According to hybrid DFT (HSE06), orthorhombic NiCu₃ (Cmmm) has an electronic density of states near the Fermi level (within about 0.2 eV) of 0.307 states/eV per atom and a Fermi-surface average of v_F of 7.831 10⁵ m/s.
According to PET-OMat-S (machine-learned potential), Y4RuCo (I422) (on the lattice of Sc4RuCo) (remark: without LO-TO splitting) has a highest-frequency Γ mode without LO–TO splitting of 235 cm⁻¹.
At the DFT (r2SCAN) level, HgZn3STe3 (Amm2) shows an a-axis lattice constant of 4.298 Å, a lattice parameter b of 8.542 Å, a lattice constant c of 12.12 Å, a mass density of 6.059 g/cc and a ⟨d_NN⟩ of 2.520 Å.
At the DFT (r2SCAN) level, PbGe2 (Imm2) shows an electronic density of states near the Fermi level (within about 0.2 eV) of 0.107 states/eV per atom.
According to DFT (r2SCAN), rhombohedral AgNaSn₂I₆ (R3) has an electron effective mass of 0.46 m_e.
At the MS-B86bl level, cubic Ba₂ZrSnO₆ (Fm3̄m) (pressurized to 2 GPa) shows a mean atomic volume of 14.6 Å³ per atom.
According to DFT (r2SCAN), tetragonal Ca₂Zn₃La (P4/mmm) has an enthalpy of formation of -0.26 eV per atom.
According to DFT (r2SCAN), hexagonal ScZn₃ (P6₃/mmc) (same cell size and shape as TiZn₃) has an electron-phonon resistivity at 300 K of 16.7 uOhm cm.
At the DFT (PBEsol) level, orthorhombic SrMn₂NAs (Cmcm) shows a mean atomic volume of 14.9 Å³ per atom.
At the DFT (r2SCAN) level, NbRuIrCo (Pmmm) (+1.6% biaxial strain in the (001) plane, other dimensions held) (remark: without LO-TO splitting) shows a highest-frequency Γ mode without LO–TO splitting of 188 cm⁻¹.
At the r2SCAN50 level, rhombohedral MgInAlO₄ (R3m) (uniaxially strained by -1% along [0001]) shows a computed energy band gap of 7.77 eV.
At the BLYP level, monoclinic In₂GeBi₂ (C2/m) (remark: doubtful) shows an electronic density of states near the Fermi level (within about 0.2 eV) of 0.361 states/eV per atom.